Computed values

With PBEsol, we obtain for the PtPdGeSi (010) surface [P2₁/m] (film thickness 3.6 Å) (remark: doubtful: it includes the strain energy of another functional's geometry) a surface energy of 1.36 J/m^2.

When AgGaO2 (R-3m) is measured, the band gap is 2.38 eV (α, delafossite). Calculations on alpha-AgGaO₂ with rSCAN yield a calculated maximum bandgap in the neighbourhood of the Fermi energy of 1.094 eV and a calculated E_gap (HOMO-LUMO) of 1.094 eV.

With PBE, we obtain for ordered Mg₀.₆Zn₀.₃Cd₀.₁O [Pm] a mass per unit volume of 5.013 g/cm3, an average nearest-neighbor distance of 2.135 angstrom, a length of lattice vector a of 5.312 angstrom, a lattice parameter b of 3.061 angstrom, a unit cell dimension c of 12.65 angstrom and a lattice angle β of the conventional cell of 98.16 degrees.

With PBEsol, we obtain for Ga₅N₂SbAs₂ [P1] (remark: doubtful) an electronic density of states near the Fermi level (within about 0.4 eV) of 0.013 states/eV per atom.

Calculations on Pt2Ga3 [P-3m1] with MACE-MPA-0 (machine-learned potential) yield a formation energy of -0.62 eV atom⁻¹.

With LDA, we obtain for the In₄Sn (010) surface [C2/m] (film thickness 5.3 Å) a WF of 4.24 eV.

Experimentally, undoped InSb (sphalerite, F-43m) has a band gap of 0.18 eV (at Γ). Calculations on As substituting for Sb in zinc-blende InSb [F-43m] (1 in 16) with PBE0 yield a calculated maximum bandgap in the neighbourhood of the Fermi energy of 0.897 eV and a calculated E_gap (HOMO-LUMO) of 0.897 eV.

With PW91, we obtain for CuAg₃Br₄ [P4̄3m] a calculated electronic band gap of 0.54 eV.

With PBEsol, we obtain for ordered Hg₀.₅Cd₀.₅S₀.₅Te₀.₅ [P3m1] a volume of 29.4 Å³ per atom.

With LDA, we obtain for NiAgIn [P3m1] an electronic density of states near the Fermi level (within about 0.2 eV) of 0.506 states/eV per atom.

With LDA, we obtain for the Ca₂NH (101̄0) surface [P3̄m1] (film thickness 9.0 Å) a calculated electronic band gap of 1.25 eV.

With PBEsol, we obtain for Bi_Pd in K₂PdCl₄ [P4/mmm] (on 1 of 4 sublattice sites) a length of lattice vector a of 7.130 angstrom, a unit cell dimension c of 4.003 angstrom, an average nearest-neighbor distance at the 4-coordinate dopant site of 2.659 angstrom and a volumetric strain based on volume per atom of 1.896 %.

Calculations on Bi_Ti in TiMoS₂Te₂ [P3m1] (on 1 of 4 sublattice sites) with r2SCAN yield an electronic density of states near the Fermi level (within about 0.4 eV) of 0.331 states/eV per atom.

With PET-MAD-S 1.6 (machine-learned potential), we obtain for neutral Va_Os in Zr₂OsCu [P4/mmm] (32-atom cell, chemical potentials of the pure elements) a formation energy E_f of 1.60 eV.

Calculations on Fe substituting for Co in TaNbCo4 [F-43m] (1 in 16) with PBEsol yield a substitution energy E_sub of 0.01 eV.

With PBE, we obtain for O_N (next to 3 Ge) in ordered Ge₁.₅Si₁.₅N₄ [R3] (on 1 of 16 sublattice sites) (remark: doubtful: it includes the strain energy of another functional's geometry) a substitution energy E_sub of -0.14 eV.